HSE06-D3(BJ)//r2SCAN+rVV10 predicts that the ligand transfer F* + TiCl4 → Cl* + TiFCl3, which hands Cl to a top Al atom (originally bonded to 3 O and 3 F) on fluorinated α-phase Al$_{2}$O$_{3}$(0001) with 15.3 F per square nanometre (1.37 nm² cell) (remark: not checked against measurements; a surface atom is also pulled from its site) has a reaction energy from the separated reactants to the adsorbed products, before desorption of 1.36 eV.